DFT results

RbHIBr (Pm)
functional: r2SCAN+rVV10
ΔHf: -1.0 eV/atom

Cu6Sc5Y (Immm)
functional: r²SCAN
ΔHf: -0.2 eV/atom

SnRh2As (P2_1/c)
functional: r²SCAN
ΔHf: -0.6 eV/atom

NaOH·4H2O (P212121)
functional: r2SCAN+rVV10
ΔHf: -1.2 eV/atom